DFT results

bare Ir(111) surface, Cl atom (in Cl3Si; bonded to Si; one of 2 alike) of reacted SiCl4 (split into Cl3Si (on Ir) and Cl (on Ir)), adsorbed at an areal density of 0.98/nm² by PBEsol ΔSCF on r²SCAN+rVV10 geometries (remark: not checked against measurements; other products may be lower) => chemical shift of the chlorine 2p3/2 binding energy relative to chlorine bonded to silicon in SiCl₄ vapour, corrected by adding the work function of the adsorbate-free surface -2.19 eV
amorphous InGaZnO₄ slab with an areal density of 6.9 OH per nm², etch step *Zn + *OH + HF(g) + H2O(g) → *Zn-F + H2O(g) + H2O(g) (HF turning OH into H2O, with H2O as the proton's relay, with its F going to Zn), in-plane supercell area: 1.16 nm2 by r²SCAN+rVV10 (remark: one patch of a glass that a learned potential made; the surface is metastable, as it has a lower form) => length of the newly formed Zn-F bond in the product 1.96 Å